With r2SCAN+rVV10, we obtain for rutile-type TiO2 with 1 In and 1 P substituted on the Ti sublattice per 16-formula-unit cell (lowest-energy configuration found, relaxed to zero stress, space group Cm) (remark: not checked against measurements) an effective number of nearest neighbors around P of 4.9, a maximum deviation of phosphorus from its ideal crystallographic position of 0.36 Å, an average distance from In to its bonded neighbors of 2.118 Å, a minimum first-shell bond length R_min of In of 2.086 Å, an effective number of nearest neighbors around In of 6 and a maximum deviation of indium from its ideal crystallographic position of 0.07 Å.

With r2SCAN with half a core hole, we obtain for an O atom (neighbours Ga at 1.89 Å (which has 5 O), Zn at 1.96 Å (4 O), In at 2.07 Å (5 O)) in amorphous 1:4:1 indium-gallium-zinc oxide (quenched sample no. 3, free of defects, convolved with a 1 eV broadening function, energies calibrated on the observed peak of ZnO) (remark: not checked against measurements; a learned potential made the glass) an O K-edge absorption cross section at the 1st of 3 peaks of 1.13 Mb, an O K-edge absorption cross section at the 2nd of 3 peaks of 0.67 Mb and an O K-edge absorption cross section at the 3rd of 3 peaks of 0.69 Mb.

With TASK on r2SCAN geometries, we obtain for Ca-doped InP (F-43m, 6.25% of In sites substituted, 1.2×10²¹ cm⁻³) (neutral dopant repeated periodically, cell clamped at the dopant-free r2SCAN+rVV10 lattice, SO coupling ignored) (remark: the same calculation in HSE06 missed its lab check) an optical band gap widening of 0.587 eV, a hole optical mass of 0.728 m₀ and an unscreened plasma frequency of 1.52 eV.

With r2SCAN with semicore states, we obtain for a Zn atom (bonded to 3 O at 1.89 to 1.93 Å) in amorphous indium zinc oxide with an atomic In:Zn ratio of 1:5 (non-defective cell, melt-quench realization 6) (remark: such values missed their lab check; a learned potential made the glass) a ⁶⁷Zn quadrupole coupling C_Q (eQV_zz/h) of 52.8 MHz.

Calculations on adsorbed CO on θ-CuAl2(101) with mixed Al/Cu termination with r2SCAN+rVV10//rev-vdW-DF2 (remark: the same calculation in rev-vdW-DF2 missed its lab check on binding energies) yield a harmonic ΔG_ads at 200 °C, 10 Pa of 0.44 eV, a harmonic ΔG_ads at 300 °C, 10 Pa of 0.69 eV and a harmonic ΔG_ads at 400 °C, 10 Pa of 0.93 eV.

With LC-ωPBE-D3(BJ)/SMD//B3LYP-D4, we obtain for the aqueous Si(OSiH3)(OH)2-OH + H2PO4⁻ reaction (Si–O cleavage, SiO2 cluster model) (plus 3 explicit H2O, etchant conc. 1 M, proceeding associatively) (remark: this method missed its lab check) a Gibbs energy of activation at 25 °C taken as the largest increase from the reactants or any preceding minimum of 48.7 kJ mol⁻¹ and a log10(k_Eyring/s⁻¹) per bond at 25 °C with 1 mol/L etchant of 4.3.

With r2SCAN with a full core hole, we obtain for an O atom (neighbours In at 2.08 Å (which has 5 O), In at 2.10 Å (6 O), In at 2.24 Å (6 O); 2.49 Å from the defect) at an O vacancy (charge 0; the missing O was bonded to 4 In; nearest metals In at 1.9 Å, In at 2.1 Å, In at 2.2 Å, In at 2.6 Å and In at 3.6 Å) in amorphous indium gallium oxide with an atomic In:Ga ratio of 2:1 (remark: such values missed their lab check; a learned potential made the glass; it may ionize in a larger cell) a shift in the O K-edge absorption threshold with respect to the same atom without the defect of -0.01 eV and an O K-edge XAS centroid shift vs. the same atom in the defect-free structure of 0.02 eV.

With rev-vdW-DF2, we obtain for an ordered monolayer of the alcohol C12H26O (R-OH → RO* + ½ H2, R = dodecyl) on clean NiAl(110) surface (areal density 3.46 nm⁻², 2-molecule supercell) (remark: this kind of calculation missed its lab check) a z_max(molecules) − z_max(uncoated surface), excluding H atoms of 11.4 Å.

With RPBE//r2SCAN+rVV10, we obtain for the reaction Zr* + 4 F* + 3 HI(g) → Zr vacancy + ZrFI3(g) + 3 HF(g) at a top Zr atom (originally bonded to 6 F; already out on the surface, 6.4 Å from its lattice site) on fluorinated monoclinic ZrO2(-111), with 18.0 F per nm² (in a rebuilt form of the surface, 1.33 nm² cell) (remark: r2SCAN+rVV10 missed its lab check on which materials etch; the surface has many rebuilt forms, and lower ones may exist; the surface is metastable, as it has a lower form) an overall ΔE per removed atom of 1.97 eV.

With DFT-r2SCAN, we obtain for the recoil ejection of HfF4 from the surface of reconstructed clean m-HfO2(001) surface, subsequently with O exchanged for 2 F (11.4 per nm²) (HfF4 (bridging ligands included) kicked normal to and out of the surface, 2 Hf-O, 1 Hf-F and 4 F-Hf bonds to the surface, Hf lying 1.22 Å below the top atom, 1.06 nm² lateral cell, 0 K) a mean Bader charge on the bonded F neighbors before the kick of -0.78 e, a mean Bader charge on the bonded Hf neighbors before the kick of 2.72 e and a mean Bader charge on the bonded O neighbors before the kick of -1.25 e.

With DFT-r2SCAN, we obtain for an O atom (neighbours Ga at 1.91 Å (which has 3 O), Ga at 1.92 Å (4 O), Zn at 2.03 Å (5 O), Zn at 2.07 Å (4 O); 3.08 Å from the defect) at an O vacancy holding one H (charge 0; as H on metal; the missing O was bonded to 3 Ga; nearest metals Ga at 1.7 Å, Ga at 1.9 Å, Ga at 2.3 Å, Zn at 3.4 Å and Zn at 3.7 Å) in amorphous Ga-Zn oxide (Ga:Zn = 1:2) (remark: a learned potential made the glass; it may ionize in a larger cell; this form is never the stable one in HSE06) a l = 0 component of the spin population in the atom's PAW augmentation sphere of 0.010 electrons and an α minus β p-electron population in the atom's PAW sphere of 0.025 electrons.

Calculations on the gas-phase ligand exchange Co(EtCp)2 + AlH3 → CoH(EtCp) + AlH2(EtCp) with ωB97M-V//ωB97X-D3(BJ) (remark: not checked against measurements) yield a transition-state enthalpy at 298 K relative to the separated reactants, doublet path, step 2 of 2 of -36.4 kJ mol⁻¹.

Calculations on the elementary step Si3H8* → SiH3SiH2* + SiH3* on the Si-terminated tetragonal MoSi2(112) slab bearing 1.8 C6H6 species per nm² (surface cell area 1.65 nm²) with optB88-vdW//rev-vdW-DF2 (remark: the same calculation in rev-vdW-DF2 missed its lab check on clean surfaces' barriers; only an estimate, as no saddle converged; the clean surface's cell may differ in width) yield a ΔE_TS relative to the clean surface (gas-phase reference for both) of 0.14 eV.

Calculations on the recoil ejection of RuO from the surface of pristine Ru(0001) after an uptake of 11.9 O atoms nm⁻² (whole RuO group kicked away from the surface along its normal, ligands shared with neighbours included, 9 Ru-Ru, 2 Ru-O and 2 O-Ru surface bonds, Ru 1.20 Å below the topmost atom, 0.76 nm² slab cell at 0 K) with DFT-r2SCAN yield a mean Bader charge on the bonded O neighbors before the kick of -0.74 e and a mean Bader charge on the bonded Ru neighbors before the kick of 0.32 e.

With harmonic transition-state theory on RPBE//rev-vdW-DF2, we obtain for N2H4* → NH2NH* + H* on acac-precovered Mo(110) (2.3 acac/nm²) (1.75 nm² cell, acac: acetylacetonate) (remark: the layer has a lower arrangement that the search missed) a log10 of the forward rate constant in s⁻¹ at 200 °C of 4.5, a log10 of the forward rate constant in s⁻¹ at 300 °C of 6.1, a log10 of the forward rate constant in s⁻¹ at 400 °C of 7.2 and a log10 k_b (s⁻¹ per site, unit coverages) at 300 °C of -1.2.

With ωB97M-V//ωB97X-D3(BJ), we obtain for the gas-phase protolysis RuO(OH)2F2 + H2O → RuO(OH)3F + HF (remark: this method missed its lab check on transition metals' reaction enthalpies) a heat of reaction ΔH at 298 K of -16.6 kJ mol⁻¹, a free enthalpy of reaction Δ_rG at 100 °C and 1 bar of -13.6 kJ mol⁻¹, a free enthalpy of reaction Δ_rG at 200 °C and 1 bar of -12.9 kJ mol⁻¹, a free enthalpy of reaction Δ_rG at 300 °C and 1 bar of -12.2 kJ mol⁻¹ and a free enthalpy of reaction Δ_rG at 400 °C and 1 bar of -11.7 kJ mol⁻¹.

Calculations on the Ga_Mg–V_Mg center in MgO (Fm-3m, no. 225) (charge +2, spin 3/2, about C2v symmetry, nucleus: Mg with 6 O at 2.03 to 2.20 Å, 4.78 Å from the atom with the most spin, mean of 2 alike) with PBEsol on HSE06 geometries yield a ²⁵Mg quadrupolar coupling constant C_Q of 1.48 MHz and a net unpaired spin inside the atomic Voronoi polyhedron of 0.005 electrons.

Calculations on the F_O–Y_Hf center in hafnon (HfSiO4) (charge 0, atom: O with 1 Si at 1.61 Å, 1 Hf at 2.18 Å and 1 Y at 2.21 Å, 2.2 Å from the defect) with PBEsol ΔSCF on r2SCAN geometries (remark: such values missed their lab check) yield an O 1s core-level shift relative to the perfect crystal of -0.35 eV.

Calculations on the reaction Ir(MeCp)(chd)* → Ir(cyclo[CH2CHCHCHCHCH])(MeCp)* + H* on Ir(211) precovered with 1.6 (MeCp) per nm² (1.82 nm² cell, chd: 1,3-cyclohexadiene) with harmonic transition-state theory on r2SCAN+rVV10//rev-vdW-DF2 (remark: the same calculation in rev-vdW-DF2 missed its lab check on clean surfaces' barriers; may be too fast, as any rise to the separated fragments isn't counted) yield a common logarithm of the reaction probability per surface collision from the gas phase at 300 °C, layer blocking not included of 0.0.

Calculations on the reaction 1/2 [Cu(Me-amd)]2(g) + 3/2 N2O(g) → Cu(s) + CH3NC(CH3)NCO(g) + H2(g) + 3/2 N2(g) + 1/2 H2O(g) (Me-amd: N,N'-dimethylacetamidinate) with optB88-vdW//rev-vdW-DF2 (remark: this method missed its lab check, putting depositions too far uphill) yield an electronic energy change of the reaction, ΔE of -2.83 eV, a reaction Gibbs energy at 200 °C with all gaseous species at partial pressures of 1 bar of -4.61 eV, a reaction Gibbs energy at 300 °C with all gaseous species at partial pressures of 1 bar of -4.92 eV and a reaction Gibbs energy at 400 °C with all gaseous species at partial pressures of 1 bar of -5.23 eV.

Calculations on zirconium diffusing by the vacancy mechanism in PtAl2 (Fm-3m, no. 225) (substituting for Al, as a complex with a vacant Al site) with PBEsol on r2SCAN geometries (remark: the same calculation in r2SCAN missed its lab check) yield an activation energy for diffusion with a frozen-in vacancy concentration of 0.76 eV.

Calculations on polar orthorhombic (Pca21) HfO2 with uncompensated vacancies on 3.12% of the O sites (clamped to the polar phase's (111) plane at 0% biaxial strain, in its own lowest orientation, Hf32O62 cell) with r2SCAN+rVV10 yield an effective coordination number around Hf of 6.6, a mean bond length at Hf sites of 2.128 Å, an effective coordination number around O of 3.4 and a mean bond length at O sites of 2.127 Å.

With ωB97M-V//r2SCAN+rVV10, we obtain for the ligand transfer F* + SiBr4 → Br* + SiFBr3, which hands Br to a top In atom (originally bonded to 3 O and 3 F) on fluorinated In2O3(111) surface of the bixbyite phase at a F coverage of 3.4 nm⁻² (1.78 nm² surface cell) (remark: r2SCAN+rVV10 missed its lab check on barriers; a higher saddle may lie on the way; a lower path may exist; the barrier may be largely the molecule's release from another site; the reagent may bind far more strongly at the surface's O) a barrier height measured from the adsorbed state of 1.11 eV and an overall barrier including desorption (largest rise from any state to a later one) of 1.11 eV.

Calculations on a Zn atom (bonded to 3 O; to 4 O without the defect; 2.43 Å from the defect) at interstitial H (charge -1; as a hydroxyl; nearest metals Zn at 2.1 Å, Zn at 2.3 Å, Zn at 2.4 Å, In at 2.5 Å and In at 2.7 Å) in amorphous 2:1:3 indium-gallium-zinc oxide with DFT-r2SCAN (remark: not checked against measurements; a learned potential made the glass; the structure isn't a minimum in HSE06; metals trap two of the electrons, and in HSE06 such forms are almost never as stable as charge +1; includes a lasting rearrangement of the glass; without the cell's charged background, about 0.2 eV higher per unit of positive charge; with the core hole its sign may differ) yield an initial-state Zn 1s binding energy relative to the average for zinc in the defect-free film of 0.72 eV and a Zn 1s binding energy shift in the initial-state approximation, relative to the same atom without the defect of 0.84 eV.

Calculations on Ni adsorbed on free-standing single-layer GaTe with dielectric-dependent range-separated hybrid r2SCAN (remark: the same atoms are lower as another defect; such values missed their lab check) yield a donor level (+/0) above E_v of 0.87 eV, a donor ionization energy (+/0) of 1.97 eV, an absolute (+1/0) transition level (vacuum level = 0) of -5.22 eV, an acceptor ionization energy (0/−) of 2.66 eV, an acceptor level (0/−) below E_c of 0.17 eV and an absolute (0/-1) transition level (vacuum level = 0) of -3.43 eV.

Calculations on the third intermediate in the aqueous cleavage of the Si-N bond of Si(NH2)(OH)2-NH2 (a cluster model of silicon nitride) by OH⁻ with N(CH3)4⁺ (3 further explicit waters, etchant at 1 mol/L, its parts already together, associative path; at this point: adduct) with ωB97M-V/SMD//B3LYP-D4 yield a Wiberg bond index of the Si–N bond to the leaving group of 0.36, a q_IAO(central Si) of 1.81 e and an IAO atomic charge on the departing N atom of -0.76 e.

Calculations on an O atom (bonded to 1 In and 2 Ga; 2.80 Å from the defect) at an O vacancy holding one H (charge +1; as H on metal; the missing O was bonded to 1 In and 2 Ga; nearest metals Ga at 1.7 Å, In at 2.1 Å, Ga at 2.3 Å, Ga at 3.2 Å and Ga at 3.4 Å) in amorphous indium gallium oxide with an atomic In:Ga ratio of 1:5 with DFT-r2SCAN (remark: such values missed their lab check; a learned potential made the glass) yield a ¹⁷O quadrupole coupling constant (C_Q) of 5.26 MHz and an EFG asymmetry parameter η of 0.37.

With RPBE on r2SCAN geometries, we obtain for Ir on Mo's site in Mo3Si (Pm-3n) (remark: not checked against measurements) a solution energy of Ir relative to bulk Ir and bulk Mo of 0.81 eV.

With DFT-r2SCAN, we obtain for cleavage on the (0001) plane of AlN (P63mc) (wurtzite structure, cut between atomic planes 1.90 Å apart, with Al outermost on one side and N on the other) an unrelaxed separation energy at an opening displacement of 0.15 Å of 0.251 J m⁻², an unrelaxed separation energy at an opening displacement of 0.3 Å of 0.819 J m⁻², an unrelaxed separation energy at an opening displacement of 0.45 Å of 1.533 J m⁻², an unrelaxed separation energy at an opening displacement of 0.6 Å of 2.296 J m⁻², an unrelaxed separation energy at an opening displacement of 0.8 Å of 3.304 J m⁻² and an unrelaxed separation energy at an opening displacement of 1.05 Å of 4.468 J m⁻².

With r2SCAN+rVV10, we obtain for pyridine adsorbed on Ge(100)-(2×1), with one SH and one H on each dimer, and every SH on the same side of the row (not dissociated, surface concentration 0.78E14 cm-2) (remark: at best metastable, as a reacted form is lower in r2SCAN+rVV10) a net atoms-in-molecules (Bader) charge on the adsorbate of 0.09 e and a vacuum level shift ΔE_vac due to adsorption of -0.49 eV.

With rev-vdW-DF2, we obtain for cyclo[CCH2CHCHCCHCHCH]* → cyclo[CCHCHCHCCHCHCH]* + H* on Rh(100) (remark: not checked against measurements) a reaction energy at infinite separation of the adsorbed species of -0.14 eV.

Calculations on an O atom (neighbours Ga at 1.91 Å (which has 4 O), Ga at 2.07 Å (5 O), In at 2.23 Å (5 O), In at 2.24 Å (7 O)) in amorphous indium gallium oxide with an atomic In:Ga ratio of 3:1 (quenched sample no. 5, free of defects, convolved with a 1 eV broadening function, energies calibrated on the observed peak of ZnO) with r2SCAN with half a core hole (remark: not checked against measurements; a learned potential made the glass) yield an O K-edge absorption cross section at the 1st of 2 peaks of 1.30 Mb and an O K-edge absorption cross section at the 2nd of 2 peaks of 0.83 Mb.